Calculated properties

DFT-r2SCAN predicts that CdSeO3 (Pnma) (at 600 K) has a frequency below which heat is carried (50%) of 55 cm-1 and a frequency below which heat is carried (90%) of 158 cm-1.

DFT-r2SCAN predicts that La2O2(O2) (C2/m) (absolute temperature 300 K) has a frequency below which heat is carried (50%) of 72 cm-1 and a frequency below which heat is carried (90%) of 155 cm-1.

DFT-r2SCAN gives AgZn2WO6 (P1) (absolute temperature 300 K) a frequency below which heat is carried (50%) of 48 cm-1 and a frequency below which heat is carried (90%) of 175 cm-1.

r²SCAN+U predicts that AlMoO4 (Cmmm) (at 300 K) has a frequency below which heat is carried (50%) of 124 cm-1 and a frequency below which heat is carried (90%) of 314 cm-1.

DFT-r2SCAN predicts that RbLaO2 (R-3m) (absolute temperature 300 K) has a frequency below which heat is carried (50%) of 78 cm-1 and a frequency below which heat is carried (90%) of 161 cm-1.

r²SCAN+rVV10 gives MnTe2S6 (C2/m) (absolute temperature 600 K) a frequency below which heat is carried (50%) of 48 cm-1 and a frequency below which heat is carried (90%) of 124 cm-1.

r²SCAN+rVV10 gives Ca2SnSe3 (P-3m1) (absolute temperature 300 K) a frequency below which heat is carried (50%) of 54 cm-1 and a frequency below which heat is carried (90%) of 140 cm-1.

r²SCAN+rVV10 gives HgCd2Se3 (Cc) (absolute temperature 300 K) a frequency below which heat is carried (50%) of 26 cm-1 and a frequency below which heat is carried (90%) of 91 cm-1.

DFT-r2SCAN gives La4N2S3 (Pnnm) (absolute temperature 600 K) a frequency below which heat is carried (50%) of 51 cm-1 and a frequency below which heat is carried (90%) of 171 cm-1.

DFT-r2SCAN gives sodium bifluoride (Pnnm) (absolute temperature 300 K) a frequency below which heat is carried (50%) of 82 cm-1 and a frequency below which heat is carried (90%) of 167 cm-1.

r²SCAN+U predicts that CrNb2O6 (C2/c) (absolute temperature 600 K) has a frequency below which heat is carried (50%) of 67 cm-1 and a frequency below which heat is carried (90%) of 315 cm-1.

DFT-r2SCAN predicts that zircon-type NbBO4 (absolute temperature 300 K) has a frequency below which heat is carried (50%) of 117 cm-1 and a frequency below which heat is carried (90%) of 280 cm-1.

DFT-r2SCAN gives sodium indate (R-3m) (absolute temperature 600 K) a frequency below which heat is carried (50%) of 98 cm-1 and a frequency below which heat is carried (90%) of 200 cm-1.

DFT-r2SCAN predicts that Zn2TaN3 (Cmc21) (absolute temperature 300 K) has a frequency below which heat is carried (50%) of 61 cm-1 and a frequency below which heat is carried (90%) of 143 cm-1.

DFT-r2SCAN predicts that half-Heusler TmPtSb (absolute temperature 600 K) has a frequency below which heat is carried (50%) of 56 cm-1 and a frequency below which heat is carried (90%) of 127 cm-1.

r²SCAN+U predicts that BaCoV2O8 (P-3) (absolute temperature 300 K) has a frequency below which heat is carried (50%) of 57 cm-1 and a frequency below which heat is carried (90%) of 361 cm-1.

DFT-r2SCAN gives LaSiBO5 (P31) (at 300 K) a frequency below which heat is carried (50%) of 59 cm-1 and a frequency below which heat is carried (90%) of 416 cm-1.

DFT-r2SCAN predicts that Al4SiC4 (P63mc) (at 600 K) has a frequency below which heat is carried (50%) of 172 cm-1 and a frequency below which heat is carried (90%) of 391 cm-1.

DFT-r2SCAN gives barium gallate (Cmc21) (absolute temperature 300 K) a frequency below which heat is carried (50%) of 43 cm-1 and a frequency below which heat is carried (90%) of 138 cm-1.

DFT-r2SCAN gives Rh2(SeO3)3 (P63/m) (absolute temperature 300 K) a frequency below which heat is carried (50%) of 42 cm-1 and a frequency below which heat is carried (90%) of 94 cm-1.

DFT-r2SCAN gives HgBeS2 (I-42d) (absolute temperature 300 K) a frequency below which heat is carried (50%) of 37 cm-1 and a frequency below which heat is carried (90%) of 193 cm-1.

r²SCAN+rVV10 predicts that CuAlCr4Te8 (F-43m) (at 300 K) has a frequency below which heat is carried (50%) of 37 cm-1 and a frequency below which heat is carried (90%) of 77 cm-1.

DFT-r2SCAN gives Ca4HoO(BO3)3 (Cm) (absolute temperature 300 K) a frequency below which heat is carried (50%) of 71 cm-1 and a frequency below which heat is carried (90%) of 278 cm-1.

r²SCAN+rVV10 predicts that alpha-PbO (P4/nmm) (at 300 K) has a frequency below which heat is carried (50%) of 42 cm-1 and a frequency below which heat is carried (90%) of 285 cm-1.

r²SCAN+rVV10 gives Ba3SeS2 (Immm) (absolute temperature 300 K) a frequency below which heat is carried (50%) of 41 cm-1 and a frequency below which heat is carried (90%) of 85 cm-1.

r²SCAN+U gives trirutile cobalt tantalate (absolute temperature 600 K) a frequency below which heat is carried (50%) of 73 cm-1 and a frequency below which heat is carried (90%) of 290 cm-1.

DFT-r2SCAN gives scheelite-type yttrium arsenate (absolute temperature 600 K) a frequency below which heat is carried (50%) of 100 cm-1 and a frequency below which heat is carried (90%) of 241 cm-1.

r²SCAN+rVV10 gives MgCdGe2As4 (I-4) (absolute temperature 600 K) a frequency below which heat is carried (50%) of 33 cm-1 and a frequency below which heat is carried (90%) of 100 cm-1.

DFT-r2SCAN gives BaY2MgO5 (Immm) (absolute temperature 300 K) a frequency below which heat is carried (50%) of 85 cm-1 and a frequency below which heat is carried (90%) of 417 cm-1.

DFT-r2SCAN predicts that La2MgZnS5 (Cmc21) (absolute temperature 600 K) has a frequency below which heat is carried (50%) of 47 cm-1 and a frequency below which heat is carried (90%) of 123 cm-1.

DFT-r2SCAN predicts that orthorhombic dicalcium stannide (absolute temperature 300 K) has a frequency below which heat is carried (50%) of 40 cm-1 and a frequency below which heat is carried (90%) of 110 cm-1.

DFT-r2SCAN gives AlB2-type scandium diboride (P6/mmm) (absolute temperature 600 K) a frequency below which heat is carried (50%) of 178 cm-1 and a frequency below which heat is carried (90%) of 577 cm-1.